Computed values

At the DFT-PBEsol level, Al impurity at the Σ9 (114)[1-10] symmetric tilt grain boundary in face-centered cubic Cu (area per solute atom of 1.08 nm²) (remark: the same calculation in r2SCAN missed its lab check) shows a segregation energy from a substitutional site in bulk Cu (negative if bound) (most stable site) of -0.11 eV.